We ran HSE06+D3(BJ) on a neutral tellurium vacancy (V_{Te}) (site 1 of 3) in Hf2TiTe6 in P-3m1 (36-atom cell, chemical potentials of the pure elements) (remark: doubtful: it includes the strain energy of another functional's geometry) and found that its formation enthalpy is 4.0 eV.
When a thin film exposing the (001) face of NiCu (thickness ≈ 12 Å, Ag substituted for the outermost Cu) is calculated with LDA, the magnetic moment per atom is 0.1 Bohr magnetons per atom.
When the (10-11) surface of Pd2NiGe4 in R-3m (9.9 Å film) is calculated with r2SCAN, the mean nearest-neighbour (NN) spacing is 2.442 Å, the film thickness measured between the outermost atomic centers is 8.423 Å and the shortest interatomic distance d_min is 2.322 Å.
We ran PBEsol on a thin film exposing the (110) face of Y4AgAl3 (thickness ≈ 10 Å, Ga substituted for the outermost Al) and found that its mean nearest-neighbour (NN) spacing is 3.004 Å, its thickness d from the bottommost to the topmost atom is 7.765 Å and its shortest interatomic distance between a substituted site and the remainder of the film is 3.016 Å.
We ran PBEsol on the (100) surface of Rb2NaZrOF5 in I4mm (6.1 Å film) and found that its specific surface energy is 0.3 J/m².
When Cs2CuAuBr6 in I4/mmm is calculated with r2SCAN, the average volume per atom is 33 A^3/atom.
When palladium incorporated on the platinum sublattice (Pd_{Pt}) in Ba2CoPtO6 in I4/mmm (1 in every 4 substituted) is calculated with r2SCAN (remark: not the ground state; doubtful: the run may have ended in a false, metastable or unconverged electronic or spin state), the near-Fermi-level density of states (DOS, window half-width ≈ 0.4 eV) is 0.427 states/eV per atom, the DOS spin polarization near EF is -80.88 %, the M_tot per cell is 20 μ_B and the largest on-site spin moment is 2.940 μ_B.
We ran HSEsol+SOC on AgVF6 (100) in C2/m (11.8 Å thick) (remark: doubtful: it includes the strain energy of another functional's geometry) and found that its specific surface energy is 0.1 J/m².